r2SCAN+rVV10 gives C12H11IO (space group P-1) an average QTAIM charge of C of 0.03 e, an average QTAIM charge of H of 0.05 e, an average QTAIM charge of O of -1.10 e and an average QTAIM charge of I of 0.11 e.

r2SCAN+rVV10 predicts that K2SiSeS2 (space group C2/m) has an average QTAIM charge of K of 0.83 e, an average QTAIM charge of Si of 2.58 e, an average QTAIM charge of Se of -1.35 e and an average QTAIM charge of S of -1.45 e.

r2SCAN predicts that Zr2TiSe4 (space group C2/m) has an average QTAIM charge of Zr of 1.74 e, an average QTAIM charge of Ti of 1.42 e and an average QTAIM charge of Se of -1.22 e.

r2SCAN gives Fe2CoRuP2 (space group Pmc2_1) an average QTAIM charge of Fe of 0.47 e, an average QTAIM charge of Co of 0.10 e, an average QTAIM charge of Ru of 0.10 e and an average QTAIM charge of P of -0.57 e.

r2SCAN gives RbBaGaF6 (space group P-31c) an average QTAIM charge of Rb of 0.91 e, an average QTAIM charge of Ba of 1.76 e, an average QTAIM charge of Ga of 2.19 e and an average QTAIM charge of F of -0.81 e.

r2SCAN predicts that Ti2VCu (space group P4/mmm) has an average QTAIM charge of Ti of 0.98 e, an average QTAIM charge of V of -0.59 e and an average QTAIM charge of Cu of -1.37 e.

r2SCAN predicts that ordered CaSe0.5S0.5 (space group P4/nmm) has an average QTAIM charge of Ca of 1.51 e, an average QTAIM charge of Se of -1.49 e and an average QTAIM charge of S of -1.53 e.

r2SCAN gives Cm(OH)3 (space group P63/m) an average Bader charge of Cm of 2.22 e, an average QTAIM charge of O of -1.28 e and an average QTAIM charge of H of 0.54 e.